First-principles data

- Fe3Ni7 in C2/m: PBEsol transverse elastic wave velocity in the polycrystal 3.411 km/s, θ_D from the mean sound velocity 515.1 K
- intermetallic Ni2CuSn in No. 123, keeping the Pd2CuSn lattice: r2SCAN transverse elastic wave velocity in the polycrystal 2.047 km/s, θ_D from the mean sound velocity 272.9 K
- intermetallic Ag4InBi in No. 216: PBEsol (remark: doubtful) transverse elastic wave velocity in the polycrystal 1.346 km/s, θ_D from the mean sound velocity 166.7 K
- iron nickel boride Fe2NiB3 in No. 155, keeping the Fe2RuB3 lattice: r2SCAN transverse elastic wave velocity in the polycrystal 3.410 km/s, θ_D from the mean sound velocity 551.0 K
- intermetallic TaNb2W5 in No. 65: PET-MAD-S 1.6 (machine-learned potential) transverse elastic wave velocity in the polycrystal 2.278 km/s, θ_D from the mean sound velocity 296.8 K
- intermetallic NbMoGa6 in No. 123, keeping the NbMoAl6 lattice: PBEsol transverse elastic wave velocity in the polycrystal 2.927 km/s, θ_D from the mean sound velocity 391.5 K
- lithium ruthenium oxide Li4RuO4 in No. 87: r2SCAN transverse elastic wave velocity in the polycrystal 3.144 km/s, θ_D from the mean sound velocity 483.6 K
- Mg5S3Se2 in No. 71: PBEsol transverse elastic wave velocity in the polycrystal 3.854 km/s, θ_D from the mean sound velocity 479.8 K
- intermetallic Nb2MnPd9 in No. 123: r2SCAN transverse elastic wave velocity in the polycrystal 2.817 km/s, θ_D from the mean sound velocity 378.4 K
- cesium aluminum selenide CsAlSe2 in No. 15: r2SCAN transverse elastic wave velocity in the polycrystal 1.395 km/s, θ_D from the mean sound velocity 141.8 K
- Ir4Sb4TeS3 in No. 146: PBEsol transverse elastic wave velocity in the polycrystal 2.885 km/s, θ_D from the mean sound velocity 356.2 K
- BeZnSi2As4 in No. 5: MACE-MPA-0 (machine-learned potential) transverse elastic wave velocity in the polycrystal 2.928 km/s, θ_D from the mean sound velocity 353.2 K